DFT results

Compound & System & Functional & Remark & Harmonic frequency [1/cm] \\
\hline
α-cristobalite SiO2(101) surface with 4.9 single silanol groups per nm² & band of the Si-O stretch of O bonded to Mo and Si (mixed with the Mo-O stretch of O bonded to Mo and Si; one mode per cell) at the reacting site before the step O-MoOCl3* + H2S → O-MoOCl2(SH)* + HCl (earlier: MoOCl4 binds at O-H and loses Cl as HCl), lateral cell size 1.6 nm² & PBEsol & such values missed their lab check in r2SCAN+rVV10 & 945 \\